Calculated properties

r2SCAN run on MoHfO4 (space group Cmmm) finished: volume = 12 Å³ per atom
the study of adsorption in HSE06+D4 (starting from r²SCAN's structures) run on Al3Zr3C5 (space group P63/mmc), (0001) slab (remark: on one of two sides that nearly tie) finished: energy change on hydrogen adsorption using the HSE06 hybrid functional with Grimme's D4 dispersion = -1.12 eV
r²SCAN0 run on ordered Mg0.875Zn0.125Sc2O4 (space group P-43m) finished: calculated band gap E_g = 6.9 eV
r2SCAN run on Al2Nb3ZrC2 (space group Cm) finished: volume = 15 Å³ per atom
r²SCAN+rVV10 run on zirconium triselenide (space group P21/m) finished: formation energy from the elements = -1.2 eV/atom
r2SCAN run on AlLa2Ge2 (space group C2/c) finished: magnetization M = 0.1 Bohr magnetons per atom
the study of adsorption in HSE06+D4 (starting from r²SCAN's structures) run on BaSiN2 (space group Cmce), (010) slab finished: energy change on oxygen adsorption using the HSE06 hybrid functional with Grimme's D4 dispersion = 1.21 eV, energy change on sulfur adsorption using the HSE06 hybrid functional with Grimme's D4 dispersion = -0.87 eV, E_ads(O) − E_ads(S) (HSE06+D4) = 2.076 eV
r2SCAN run on potassium tetraperoxoniobate (space group I-42m) finished: formation energy from the elements = -1.5 eV/atom